| crystal | space group | system | theory | remark | result |
|---|---|---|---|---|---|
| (2×1)-O phase on Mo(110), with half a monolayer of O in threefold hollow sites | - | one impact of a neutral 50 eV Ar atom, incident at 30° from the normal, on a line that passes 0.18 Å from Mo at the top and 1.82 Å from O 1.1 Å above the top, slab at 0 K, depths below the host's highest atom, negative above it | r²SCAN molecular dynamics | one trajectory, not a mean | projectile depth at 0.8 fs -4.10 Å; projectile depth at 5 fs -3.54 Å; projectile depth at 9.2 fs -2.98 Å; projectile depth at 13.4 fs -2.42 Å; projectile depth at 17.6 fs -1.86 Å; projectile depth at 22.8 fs -1.26 Å |
| ordered Hf$_{0.5}$Zr$_{0.5}$O$_{2}$ | #65 | $\mathrm{Re_{Hf}}$ defect | r²SCAN with HSE06 band edges | spin-orbit coupling matters here, and is left out; less sure for a partly filled d or f shell; the host's gap may be too narrow | charge-state transition level (3+/2+) referenced to the VBM 1.66 eV; charge-state transition level (3+/2+) under the CBM 3.64 eV; charge-state transition level (2+/+) referenced to the VBM 2.21 eV; charge-state transition level (2+/+) under the CBM 3.09 eV; charge-state transition level (+/0) referenced to the VBM 2.47 eV; charge-state transition level (+/0) under the CBM 2.83 eV |
| m-Hf$_{0.5}$Zr$_{0.5}$O$_{2}$ (111) slab in vacuum (P21/c, 6 cation layers) | - | Hf and Zr in alternate planes, bare, 1 Sr on Hf sites and 1 O vacancy per 49 Å² cell, dopants in the second cation layer | one-shot HSE06 on r²SCAN+rVV10 orbitals and geometries | the same calculation in r2SCAN+rVV10 missed its lab check | segregation energy from the film center, negative if favorable -1.445 eV per Sr |
| amorphous Ga-Zn oxide (Ga:Zn = 1:2) | - | Zn atom (bonded to 4 O; 3.68 Å from the defect) at an O vacancy holding one H (charge -1; as H on metal; the missing O was bonded to 3 Ga; nearest metals Ga at 1.5 Å, Ga at 1.9 Å, Ga at 2.0 Å, Zn at 2.5 Å and Zn at 3.4 Å) | r2SCAN | such values missed their lab check; a learned potential made the glass; it may ionize in a larger cell; metals trap two of the electrons, and in HSE06 such forms are almost never as stable as charge +1 | electric quadrupole interaction constant C_Q(⁶⁷Zn) -30.0 MHz; EFG asymmetry parameter η 0.67 |
| 2H-molybdenum diselenide | - | $\mathrm{Cu_{Mo}}$ defect | DD-RSH-CAM | less sure for a partly filled d or f shell; this method missed its lab check | charge-state transition level (0/-) referenced to the VBM 0.31 eV; charge-state transition level (0/-) under the CBM 1.08 eV; charge-state transition level (-/2-) referenced to the VBM 1.03 eV; charge-state transition level (-/2-) under the CBM 0.36 eV |
| surface reaction of adsorbed Si$_{3}$H$_{8}$ with adsorbed Br, giving adsorbed SiH$_{3}$SiH$_{2}$SiH$_{2}$ and HBr, on Si-terminated tetragonal MoSi$_{2}$(112) carrying 6.5 pre-adsorbed Br per nm² | - | slab cell with a surface area of 1.24 nm² | r²SCAN+rVV10//rev-vdW-DF2 | the same calculation in rev-vdW-DF2 missed its lab check on clean surfaces' barriers; the surface itself rearranges; the layer rearranges into a higher form than its reference, and a lower one may exist; the layer has a lower arrangement that the search missed; the barrier may be too high, as the path starts above the reactants' lowest state | reverse activation barrier from the separately adsorbed products 1.34 eV |
| gallium(III) arsenide | - | $\mathrm{Ta_{i}}$ defect, charge +2, spin 3/2, about Td symmetry, nucleus: Ta with 4 Ga at 2.67 to 2.68 Å and 6 As at 2.84 Å, part of the defect and with the most spin | PBEsol on HSE06 geometries | - | atomic spin population (Voronoi partitioning) 1.565 electrons |
| a-In-Zn-O (cation ratio In:Zn = 5:1) | - | In atom (bonded to 5 O; to 6 O without the defect; 3.60 Å from the defect) at interstitial H (charge -1; as a hydroxyl; nearest metals In at 2.4 Å, Zn at 2.5 Å, In at 2.7 Å, In at 2.9 Å and In at 2.9 Å) | r2SCAN | such values missed their lab check, which had only other elements; a learned potential made the glass; it may ionize in a larger cell; metals trap two of the electrons, and in HSE06 such forms are almost never as stable as charge +1; the sign means little, as η is near 1 | ¹¹⁵In nuclear quadrupole coupling constant (C_Q) 89 MHz; EFG asymmetry parameter η 0.90 |